DFT results

Q: What does DD-PBE0 on HSE06 geometries give for the (Nb_Hf + Lu_Hf) complex in monoclinic hafnium oxide (#14) (charge -1, spin 1/2, about C1 symmetry, nucleus: Nb with 7 O at 2.00 to 2.27 Å, part of the defect and with the most spin) (remark: not checked against measurements; the sign means little, as η is near 1)?
A: The quadrupole coupling eQVzz/h of ⁹³Nb is -114 MHz.